Computed values

We ran DFT (r2SCAN) on TmAu3Al7 [R-3c] and found that its bare Drude plasma energy is 3.60 eV, its unscreened plasma energy (minimum over polarisation directions) is 2.40 eV, its lowest plasmon energy is 15.71 eV, its solar-weighted absorptance of an optically thick sample is 43 %, its daylight transmission at 10 nm thickness is 14 % and its width of the hyperbolic frequency range is 0.00 eV.

When Ba2Ga3Al5 [Ibam] is calculated with DFT (r2SCAN), the bare Drude plasma energy is 3.49 eV, the unscreened plasma energy (minimum over polarisation directions) is 2.03 eV, the lowest plasmon energy is 12.05 eV, the solar-weighted absorptance of an optically thick sample is 40 %, the daylight transmission at 10 nm thickness is 13 % and the width of the hyperbolic frequency range is 0.00 eV.